First-principles data

Task: estimate the rev-vdW-DF2 result for CHCHCHCHCH* + O* → CHCHCCHCH* + OH* on Rh(100) (remark: this method missed its lab check).
Answer: activation barrier from the separately adsorbed reactants 1.28 eV

Task: estimate the optB88-vdW//rev-vdW-DF2 result for the reaction Ru(dmpd)2* + O* → Ru(CH3C(CH)CHC(CH2)CH3)(dmpd)* + OH* on Ru(0001) (dmpd: 2,4-dimethylpentadienyl) (remark: the same calculation in rev-vdW-DF2 missed its lab check; a lower path, on which other bonds change too, may exist; the barrier may be far too high, as the path may not begin at the reactant's lowest pose).
Answer: activation barrier from the separately adsorbed reactants 1.54 eV